DFT results

MgAl$_2$GeN$_4$ (I-42m), $\mathrm{Al_{Mg}}^{0}$, cell size N$_{atoms}$ = 40 by DFT-HSE06 -> calculated widest gap near the Fermi level 4.523 eV, calculated gap between filled and empty levels 0.000 eV
HfPdAgAl (F-43m), (110) face, film thickness 11.4 Å by DFT-PBEsol -> surface energy 1.6 J/m²
V3Ru3Ga2 (R3m), (11-20) surface, 4.2 Å film by DFT-HSE06 (remark: doubtful: it includes the strain energy of another functional's geometry) -> surface energy 2.3 J/m²
Mg$_2$Zn$_3$Se$_3$Te$_2$ (Cm), $\mathrm{Te_{Se}}^{0}$ (site 3 of 3), cell size N$_{atoms}$ = 30 by PBEsol+D3(BJ) -> calculated widest gap near the Fermi level 1.559 eV, calculated gap between filled and empty levels 1.559 eV
MgSc$_3$Fe$_2$ (P4/mmm), (110) face, film thickness 6.6 Å by DFT-r2SCAN -> surface energy 1.2 J/m²
Y$_5$SnSe$_4$ (I4/m) by DFT-HSE06 -> density of states within about 0.2 eV of the Fermi level 0.381 states/eV per atom
KNa2Sb, (110) film, about 8 Å thick, with Li for the outermost Na by DFT-HSE06 -> electron affinity 2.8 eV
CdAl2S3Se (P1), Cl substituting for Se, 1 in 5 by SOGGA11 -> calculated widest gap near the Fermi level 2.766 eV, calculated gap between filled and empty levels 0.000 eV
Hf8C3N3S2 (P-3m1), neutral N vacancy (site 2 of 2), 48-atom cell, from the pure elements by DFT-HSE06 (remark: doubtful: it includes the strain energy of another functional's geometry) -> defect formation energy 3.3 eV
orthorhombic GdMnO$_3$, (100) face, film thickness 11.1 Å by DFT-r2SCAN (remark: not the ground state) -> largest spin moment on one atom 6.942 μB
HfZrRuRh (F-43m), (110) face, film thickness 9.1 Å by DFT-HSE06 -> work function 4.2 eV
Li4SrAs2 (R-3m), (11-20) surface, 10.9 Å film by HISS -> calculated band gap 1.8 eV
Sr$_2$CaPd$_3$Sb$_4$ (P-4m2), $\mathrm{Vac_{Sb}}^{0}$ (site 2 of 3), cell size N$_{atoms}$ = 30 by DFT-r2SCAN -> density of states within about 0.4 eV of the Fermi level 0.403 states/eV per atom
Ti$_2$RuCoSi$_2$ (Pmn2$_1$) by DFT-r2SCAN -> volume 14 Å³ per atom
Ni$_5$Ga$_2$Si (I4/mmm), (100) face, film thickness 7.3 Å by DFT-HSE06 -> calculated band gap 0.0 eV
InAsF$_6$ (R-3), (11-20) face, film thickness 7.6 Å by DFT-HSE06 -> calculated smallest direct gap 5.509 eV